Formula; Space group; System; Theory; Remark; Result
Co2Ag2CuIr; No. 12; -; DFT (LDA); -; "density of states within about 0.4 eV of the Fermi energy 1.012 states/eV per atom; spin polarization near the Fermi level -50.53 %; maximum spin magnetic moment on a single atom 1.734 μ_B"
MnFeGe2; Cmmm; -; DFT-PBEsol; -; "density of states within about 0.4 eV of the Fermi energy 0.832 states/eV per atom; spin polarization near the Fermi level -30.16 %; maximum spin magnetic moment on a single atom 0.732 μ_B; energy measured from that of the P4/mmm ordering with an unlike-pair fraction of 67% 1.800 meV per atom"
YGe3; No. 139; on the lattice of YSi3; HISS; doubtful; density of states within about 0.4 eV of the Fermi energy 0.304 states/eV per atom
YTiAu6; No. 1; P1 order with 67% unlike pairs; DFT-HSE06; -; density of states within about 0.4 eV of the Fermi energy 0.396 states/eV per atom
AlBNAs; No. 156; on the lattice of AlBNP; optB88-vdW; -; density of states within about 0.4 eV of the Fermi energy 0.198 states/eV per atom
Sc6CoZn5; No. 71; -; SG4; -; density of states within about 0.4 eV of the Fermi energy 0.716 states/eV per atom
V10CuAu; C2/m; +4.5% shear strain between [010] and [100]; DFT-PBEsol; -; "density of states within about 0.4 eV of the Fermi energy 1.075 states/eV per atom; strain energy per atom 6.149 meV per atom; τ 3.302 GPa"
Co5Ti6; No. 71; -; DFT-r2SCAN; -; "density of states within about 0.4 eV of the Fermi energy 1.137 states/eV per atom; arithmetic mean of the Voigt and Reuss shear moduli 56.55 GPa; modulus of elasticity (Hill average) 152.7 GPa; Hill-averaged Poisson ratio 0.350; longitudinal sound velocity v_l (polycrystalline) 6.167 km/s; polycrystalline shear wave velocity 2.959 km/s"
Mn2RuSn; No. 216; spins parallel; DFT-r2SCAN; -; "density of states within about 0.4 eV of the Fermi energy 0.431 states/eV per atom; spin polarization near the Fermi level 18.94 %; maximum spin magnetic moment on a single atom 3.903 μ_B"
Hf2CN; No. 141; -; DFT-PBEsol; -; "density of states within about 0.4 eV of the Fermi energy 0.210 states/eV per atom; energy relative to the Pmm2 ordering -8.656 meV per atom"
TiMo3Se2Te6; P3m1; -1.5% biaxial strain in the (0001) plane, other dimensions held; r²SCAN+rVV10; -; "density of states within about 0.4 eV of the Fermi energy 0.275 states/eV per atom; strain energy per atom 6.325 meV per atom; mean in-plane normal stress in the tension-positive convention -2.567 GPa"
Sn3Cu2AgS8; No. 166; -; DFT (LDA); -; density of states within about 0.4 eV of the Fermi energy 0.331 states/eV per atom
NiAg2Cu2Ir2; No. 1; Cm order with 82% unlike pairs; r²SCAN+rVV10; -; density of states within about 0.4 eV of the Fermi energy 1.067 states/eV per atom
Hf3Mn3Ru4Ir2; No. 123; -; r²SCAN+rVV10; -; "density of states within about 0.4 eV of the Fermi energy 0.510 states/eV per atom; spin polarization near the Fermi level 64.68 %; maximum spin magnetic moment on a single atom 3.889 μ_B"
Pt3ZrTeSe7; P3m1; at 2 GPa; GFN1-xTB (tight binding); -; density of states within about 0.4 eV of the Fermi energy 0.690 states/eV per atom
NiVO4; C2/m; +1.5% uniaxial strain along [010]; DFT-r2SCAN; -; "density of states within about 0.4 eV of the Fermi energy 0.199 states/eV per atom; spin polarization near the Fermi level 95.80 %; maximum spin magnetic moment on a single atom 0.932 μ_B; strain energy per atom 1.607 meV per atom; tension-positive uniaxial stress 3.353 GPa"
Pt3O4; Pm-3n; -1.5% uniaxial strain along [001], other dimensions held; DFT-r2SCAN; doubtful; density of states within about 0.4 eV of the Fermi energy 0.599 states/eV per atom
MgCdSc3Ag; No. 139; +1% biaxial strain in the (110) plane; DFT-HSE06; -; "density of states within about 0.4 eV of the Fermi energy 0.592 states/eV per atom; strain energy per atom 1.544 meV per atom; mean in-plane normal stress in the tension-positive convention 1.073 GPa"
TiNbO4; No. 12; -; DFT-r2SCAN; -; density of states within about 0.4 eV of the Fermi energy 0.564 states/eV per atom
TiSb4; Ibam; on the lattice of TiBi4; HSE06+D3(BJ); -; density of states within about 0.4 eV of the Fermi energy 0.448 states/eV per atom
Zr3TaNb8; No. 160; +1% biaxial strain in the (10-10) plane, other dimensions held; DFT-PBEsol; -; "density of states within about 0.4 eV of the Fermi energy 1.467 states/eV per atom; strain energy per atom 4.098 meV per atom; mean in-plane normal stress in the tension-positive convention 3.245 GPa"
Ta3NbCo8Ga4; No. 221; spins alternating (001) planes; MS-B86bl; doubtful: the cells may differ in a second way, such as a distortion that only some of them made, so their differences needn't come from the stated change; density of states within about 0.4 eV of the Fermi energy 0.503 states/eV per atom
Fe3RhNi8; C2/m; -; DFT-r2SCAN; -; "density of states within about 0.4 eV of the Fermi energy 0.587 states/eV per atom; spin polarization near the Fermi level -48.51 %; maximum spin magnetic moment on a single atom 3.160 μ_B"
TaNbC2; No. 10; P4/mmm order; optB88-vdW; -; density of states within about 0.4 eV of the Fermi energy 0.346 states/eV per atom